Calculated properties

adsorbate-free W2N(001) (tetragonal, β-Mo2N prototype), ordered monolayer of the thiol C8H18S (R-SH → RS* + ½ H2, R = octyl), surface density 5.46 molecules per nm², 1 in each cell / r2SCAN+rVV10 on rev-vdW-DF2 geometries (remark: not checked against measurements; the uncoated surface has a lower, rebuilt form) / reaction energy per molecule (from the uncoated surface and the gas, negative if favourable) -3.01 eV
bare Au(111), ordered monolayer of the carboxylic acid C11H5F17O2 (R-COOH → RCOO* + ½ H2, R = 1H,1H,2H,2H-perfluorodecyl), 2.29 molecules per nm², 1 per cell / optB88-vdW on rev-vdW-DF2 geometries (remark: not checked against measurements; without the herringbone reconstruction) / reaction energy per molecule (from the uncoated surface and the gas, negative if favourable) -0.84 eV
bare rutile GeO2(110), ordered monolayer of the alcohol C8H18O (R-OH → RO* + H*, R = octyl, H* on a surface anion), surface density 2.8 molecules per nm², 1 in each cell / r2SCAN+rVV10 on rev-vdW-DF2 geometries (remark: not checked against measurements; sensitive to the slab's thickness) / reaction energy per molecule (from the uncoated surface and the gas, negative if favourable) -2.31 eV
bare GaN(10-10), ordered monolayer of the phosphonic acid C12H11O3P (R-PO(OH)2 → RPO3H* + H*, R = biphenyl-4-yl, H* on a surface anion), 3.04 molecules per nm², 1 per cell / optB88-vdW on rev-vdW-DF2 geometries (remark: not checked against measurements; protons moved, so the layer isn't quite the equation's product) / reaction energy per molecule (from the uncoated surface and the gas, negative if favourable) -6.11 eV
bare tetragonal SrTiO3(001), SrO-ended, ordered monolayer of the thiol C6H6S (R-SH → RS* + H*, R = phenyl, H* on a surface anion), surface density 4.95 molecules per nm², 3 in each cell / r2SCAN+rVV10 on rev-vdW-DF2 geometries (remark: not checked against measurements; protons moved, so the layer isn't quite the equation's product) / reaction energy per molecule (from the uncoated surface and the gas, negative if favourable) -1.64 eV
bare Ti(0001), ordered monolayer of the amine C8H19N (R-NH2 → RNH2*, R = octyl), 4.49 molecules per nm², 1 per cell / rev-vdW-DF2 (remark: not checked against measurements; r2SCAN+rVV10's magnetism here may be an artefact; without spin, though the layer may be magnetic) / reaction energy per molecule (from the uncoated surface and the gas, negative if favourable) -1.69 eV / reaction energy per area (from the uncoated surface and the gas, negative if favourable) -7.6 eV/nm²
bare Ta(110) surface, ordered monolayer of the phosphonic acid C4H11O3P (R-PO(OH)2 → RPO3* + H2, R = butyl), surface density 5.21 molecules per nm², 2 in each cell / BEEF-vdW on rev-vdW-DF2 geometries (remark: not checked against measurements) / reaction energy per molecule (from the uncoated surface and the gas, negative if favourable) -3.19 eV / work function of the uncoated surface 5.01 eV
adsorbate-free NiAl(110), ordered monolayer of the thiol C18H38S (R-SH → RS* + ½ H2, R = octadecyl), surface density 4.33 molecules per nm², 1 in each cell / BEEF-vdW on rev-vdW-DF2 geometries (remark: not checked against measurements) / reaction energy per molecule (from the uncoated surface and the gas, negative if favourable) -2.01 eV / work function of the uncoated surface 4.93 eV
bare Al(111) surface, ordered monolayer of the amine C18H39N (R-NH2 → RNH2*, R = octadecyl), surface density 4.84 molecules per nm², 1 in each cell / rev-vdW-DF2 (remark: not checked against measurements; a thicker slab binds a little more weakly) / reaction energy per molecule (from the uncoated surface and the gas, negative if favourable) -2.03 eV / reaction energy per area (from the uncoated surface and the gas, negative if favourable) -9.8 eV/nm²
hydroxylated rutile SnO2(110), with 4.7 terminal OH and 4.7 bridging OH per nm², ordered monolayer of the aminosilane C16H37NSi (O-H* + R-SiMe2(NMe2) → O-SiMe2R* + HNMe2, R = dodecyl), surface density 2.33 molecules per nm², 1 in each cell / BEEF-vdW on rev-vdW-DF2 geometries (remark: not checked against measurements; sensitive to the slab's thickness) / reaction energy per molecule (from the uncoated surface and the gas, negative if favourable) -1.36 eV
bare monoclinic ZrO2(001), ordered monolayer of the alcohol C18H38O (R-OH → RO* + H*, R = octadecyl, H* on a surface anion), 2.48 molecules per nm², 2 per cell / BEEF-vdW on rev-vdW-DF2 geometries (remark: not checked against measurements; the surface may rebuild to a lower form) / reaction energy per molecule (from the uncoated surface and the gas, negative if favourable) -2.59 eV
bare Cu(110) surface, ordered monolayer of the carboxylic acid C9H18O2 (R-COOH → RCOO* + ½ H2, R = octyl), surface density 3.72 molecules per nm², 1 in each cell / rev-vdW-DF2 (remark: not checked against measurements; a thicker slab binds a little more weakly) / reaction energy per molecule (from the uncoated surface and the gas, negative if favourable) -1.73 eV / reaction energy per area (from the uncoated surface and the gas, negative if favourable) -6.4 eV/nm²
bare Pt(111) surface, ordered monolayer of the thiol C7H8S (R-SH → RS* + ½ H2, R = benzyl), surface density 5 molecules per nm², 2 in each cell / BEEF-vdW on rev-vdW-DF2 geometries (remark: not checked against measurements) / reaction energy per molecule (from the uncoated surface and the gas, negative if favourable) -1.20 eV / work function of the uncoated surface 5.92 eV
clean wz-ZnO(10-10) surface, ordered monolayer of the alcohol C10H5F17O (R-OH → RO* + H*, R = 1H,1H,2H,2H-perfluorodecyl, H* on a surface anion), surface density 2.98 molecules per nm², 1 in each cell / optB88-vdW on rev-vdW-DF2 geometries (remark: not checked against measurements; protons moved, so the layer isn't quite the equation's product) / reaction energy per molecule (from the uncoated surface and the gas, negative if favourable) -2.52 eV
bare Ni(111), ordered monolayer of the carboxylic acid C9H18O2 (R-COOH → RCOO* + ½ H2, R = octyl), 5.5 molecules per nm², 2 per cell / BEEF-vdW on rev-vdW-DF2 geometries (remark: not checked against measurements) / reaction energy per molecule (from the uncoated surface and the gas, negative if favourable) -0.92 eV / work function of the uncoated surface 5.28 eV
bare β-Ga2O3(010), ordered monolayer of the alcohol C18H38O (R-OH → RO* + H*, R = octadecyl, H* on a surface anion), 4.37 molecules per nm², 3 per cell / optB88-vdW on rev-vdW-DF2 geometries (remark: not checked against measurements; the uncoated surface has a lower, rebuilt form) / reaction energy per molecule (from the uncoated surface and the gas, negative if favourable) -3.86 eV
bare TiC(100), ordered monolayer of the thiol C18H38S (R-SH → RS* + ½ H2, R = octadecyl), 4.29 molecules per nm², 2 per cell / r2SCAN+rVV10 on rev-vdW-DF2 geometries (remark: not checked against measurements) / reaction energy per molecule (from the uncoated surface and the gas, negative if favourable) -2.20 eV / work function of the uncoated surface 4.55 eV
bare Ir(111) surface, ordered monolayer of the carboxylic acid C12H22O2 (R-COOH → RCOO* + ½ H2, R = undec-10-enyl), surface density 4.49 molecules per nm², 2 in each cell / r2SCAN+rVV10 on rev-vdW-DF2 geometries (remark: not checked against measurements; a thicker slab probably binds a little more strongly) / reaction energy per molecule (from the uncoated surface and the gas, negative if favourable) -1.79 eV
bare RuAl(110), ordered monolayer of C6H6O (R-OH → RO* + ½ H2, R = phenyl), 3.99 molecules per nm², 2 per cell / rev-vdW-DF2 (remark: not checked against measurements; r2SCAN+rVV10's magnetism here may be an artefact) / reaction energy per molecule (from the uncoated surface and the gas, negative if favourable) -1.34 eV / reaction energy per area (from the uncoated surface and the gas, negative if favourable) -5.3 eV/nm² / work function of the uncoated surface 4.94 eV
H–Si(110) (one H on each surface Si), ordered monolayer of the alkyne C12H5F17 (Si-H* + R-C≡CH → Si-CH=CHR*, R = 1H,1H,2H,2H-perfluorodecyl), surface density 3.19 molecules per nm², 2 in each cell / BEEF-vdW on rev-vdW-DF2 geometries (remark: not checked against measurements) / reaction energy per molecule (from the uncoated surface and the gas, negative if favourable) -2.68 eV
bare Rh(111), ordered monolayer of the phosphonic acid C11H25O4P (R-PO(OH)2 → RPO3H* + ½ H2, R = 11-hydroxyundecyl), 3.22 molecules per nm², 1 per cell / r2SCAN+rVV10 on rev-vdW-DF2 geometries (remark: not checked against measurements) / reaction energy per molecule (from the uncoated surface and the gas, negative if favourable) -2.66 eV / work function of the uncoated surface 5.26 eV
bare WC(0001), ending in W, ordered monolayer of the phosphonic acid C8H19O3P (R-PO(OH)2 → RPO3H* + ½ H2, R = octyl), surface density 3.9 molecules per nm², 2 in each cell / r2SCAN+rVV10 on rev-vdW-DF2 geometries (remark: not checked against measurements) / reaction energy per molecule (from the uncoated surface and the gas, negative if favourable) -3.36 eV / work function of the uncoated surface 5.15 eV
adsorbate-free TiN(100), ordered monolayer of the alkyne C8H6 (R-C≡CH → RCC* + ½ H2, R = phenyl), surface density 4.48 molecules per nm², 2 in each cell / rev-vdW-DF2 (remark: not checked against measurements) / reaction energy per molecule (from the uncoated surface and the gas, negative if favourable) -0.66 eV / reaction energy per area (from the uncoated surface and the gas, negative if favourable) -2.9 eV/nm² / work function of the uncoated surface 3.18 eV
bare Ag(111) surface, ordered monolayer of the alkyne C14H26 (R-C≡CH → RCC* + ½ H2, R = dodecyl), surface density 5.56 molecules per nm², 2 in each cell / optB88-vdW on rev-vdW-DF2 geometries (remark: not checked against measurements) / reaction energy per molecule (from the uncoated surface and the gas, negative if favourable) -1.41 eV
adsorbate-free AlN(10-10), ordered monolayer of the thiol C12H23F3S (R-SH → RS* + H*, R = 12,12,12-trifluorododecyl, H* on a surface anion), surface density 2.59 molecules per nm², 2 in each cell / r2SCAN+rVV10 on rev-vdW-DF2 geometries (remark: not checked against measurements) / reaction energy per molecule (from the uncoated surface and the gas, negative if favourable) -4.12 eV
Ta-terminated (0001) face of θ-TaN, ordered monolayer of the phosphonic acid C6H7O3P (R-PO(OH)2 → RPO3H* + ½ H2, R = phenyl), surface density 4.48 molecules per nm², 2 in each cell / rev-vdW-DF2 (remark: not checked against measurements; the uncoated surface has a lower, rebuilt form; a packing with broken molecules is lower, so the layer may not last) / reaction energy per molecule (from the uncoated surface and the gas, negative if favourable) -3.55 eV / reaction energy per area (from the uncoated surface and the gas, negative if favourable) -15.9 eV/nm²
bare Re(0001) surface, ordered monolayer of the amine C12H27N (R-NH2 → RNH2*, R = dodecyl), surface density 3.81 molecules per nm², 1 in each cell / r2SCAN+rVV10 on rev-vdW-DF2 geometries (remark: not checked against measurements) / reaction energy per molecule (from the uncoated surface and the gas, negative if favourable) -2.16 eV / work function of the uncoated surface 5.18 eV
clean TiO2 anatase (101), ordered monolayer of the phosphonic acid C6H6F9O3P (R-PO(OH)2 → RPO3H* + H*, R = 1H,1H,2H,2H-perfluorohexyl, H* on a surface anion), surface density 2.07 molecules per nm², 2 in each cell / rev-vdW-DF2 (remark: not checked against measurements) / reaction energy per molecule (from the uncoated surface and the gas, negative if favourable) -2.56 eV / reaction energy per area (from the uncoated surface and the gas, negative if favourable) -5.3 eV/nm²
hexagonal La2O3, clean (0001) surface, ordered monolayer of the phosphonic acid C10H6F17O3P (R-PO(OH)2 → RPO3H* + H*, R = 1H,1H,2H,2H-perfluorodecyl, H* on a surface anion), surface density 3.74 molecules per nm², 2 in each cell / BEEF-vdW on rev-vdW-DF2 geometries (remark: not checked against measurements; protons moved, so the layer isn't quite the equation's product; includes a rearrangement of the surface) / reaction energy per molecule (from the uncoated surface and the gas, negative if favourable) -3.68 eV
bare Nb(110) surface, ordered monolayer of the amine C4H11N (R-NH2 → RNH2*, R = butyl), surface density 4.34 molecules per nm², 1 in each cell / optB88-vdW on rev-vdW-DF2 geometries (remark: not checked against measurements) / reaction energy per molecule (from the uncoated surface and the gas, negative if favourable) -1.34 eV
adsorbate-free RuO2(110), ordered monolayer of the phosphonic acid C6H7O3P (R-PO(OH)2 → RPO3H* + H*, R = phenyl, H* on a surface anion), surface density 2.55 molecules per nm², 1 in each cell / r2SCAN+rVV10 on rev-vdW-DF2 geometries (remark: not checked against measurements; r2SCAN+rVV10's magnetism here may be an artefact; without spin, though the layer may be magnetic) / reaction energy per molecule (from the uncoated surface and the gas, negative if favourable) -4.10 eV